Calculated properties

crystal, space group, system, theory, static dielectric constant κ
Li3HF2, Immm, -, r2SCAN, 9.4
Be2CdZn3Te6, P3m1, +1.5% shear strain between [1-100] and [11-20], r2SCAN, 9.9
K1 Lu1 O2, "P63/mmc, no. 194", -, PBEsol, 14.3
ordered YAl0.5In0.5O3, "P21/c, no. 14", -, r2SCAN, 18.3